1. bare Mo(110) substrate, ordered monolayer of the phosphonic acid C6H7O3P (R-PO(OH)2 → RPO3* + H2, R = phenyl), 4.77 molecules per nm², 2 per cell: r2SCAN+rVV10 on rev-vdW-DF2 geometries (remark: this kind of calculation missed its lab check; such changes were mostly too negative) work function shift relative to the uncoated surface -2.20 eV
2. dried amorphous SiO2, with strained, exposed Si and 1.4 free OH per nm², Co atom (in C7H5CoO2; bonded to 7 C, and to Si of the surface) of reacted CoCp(CO)2 (inserted into a surface Si-O bond), coverage 0.69 per nm²: HSE06 ΔSCF on r2SCAN+rVV10 geometries (remark: not checked against measurements; one small patch, and a learned potential made the glass; the surface is metastable, as it has a lower form; other products may be lower; less sure for a transition metal in a compound) core-level Co 2p3/2 binding-energy shift (relative to Co bonded to 7 C in gaseous CoCp(CO)2) 0.74 eV
3. zinc-blende-type AlN alloyed with Zn and V at cation fractions of 4.17% and 2.08%, respectively, stress-free, one quasi-random Al45Zn2VN48 cell: r2SCAN+rVV10 N effective coordination number 3.9, mean bond length around N 1.891 angstrom
4. PtPb2 (I4/mcm), r2SCAN structure: LAK resistivity–mean free path product for transport along a, constant-λ approximation 11.9 ×10⁻¹⁶ Ω m², ρλ along the c axis at constant λ 20.7 ×10⁻¹⁶ Ω m², constant-mean-free-path ρλ (harmonic mean over the three principal axes) 13.9 ×10⁻¹⁶ Ω m²
5. slab of Si(100)-(2×1) with each dimer atom capped by one H and 0.8 caps per nm² subsequently exchanged for F, recoil ejection of F from the surface, kick along the outward normal to the F atom, which has 1 F-Si bond to the surface and is outermost, 1.18 nm² cell at 0 K: HSE06 on r2SCAN geometries (remark: the same calculation in r2SCAN missed its lab check on differences between elements' cohesive energies) energy required to fully detach neutral F without re-optimisation of any atomic positions 5.72 eV
6. pristine amorphous Al₂O₃ surface, reaction Al* + CH3OH(g) → Al(OCH3)* + H* (on O) at a top Al atom (originally bonded to 3 O), 1.11 nm² cell: HSE06-D3(BJ)//r2SCAN+rVV10 (remark: not checked against measurements; one patch of a glass that a learned potential made) reaction energy of ligand uptake -1.94 eV
7. (0001) face of ruthenium with 25% of its hcp hollows filled by oxygen in a 2×2 superstructure, surface Ru atom (bonded to H and 9 Ru, and to C of the adsorbate; 1.2 Å below the adsorbate-free surface's top heavy atom) beside intact adsorbed CH3, coverage 0.99 per nm²: PBEsol ΔSCF on r2SCAN+rVV10 geometries Ru 3d5/2 core-level binding energy (CLBE, Fermi-level reference, aligned to one measured peak) 279.67 eV, Ru 3d5/2 binding energy shift relative to the substrate peak -0.32 eV
8. O atom loss from gas-phase TiOF₂⁻ to give TiF₂⁻: ωB97M-V//ωB97X-D3(BJ) (remark: not checked against measurements; unsure, as CCSD(T) disagrees) reaction energy for dissociation at 0 K 7.35 eV